Calculated properties

the gas-phase protolysis ReCl5 + HN(CH3)2 → Re(N(CH3)2)Cl4 + HCl
functional: ωB97X-D3(BJ)
distance between the newly bonded Re and N atoms in the first product: 1.83 Å
Re-N Mayer BO (bond formed, product 1): 1.44
Re Hirshfeld charge (first product): 0.49 e
d(H–Cl) of the new bond in the second product: 1.28 Å
MBO of the newly formed H–Cl bond in product 2: 0.99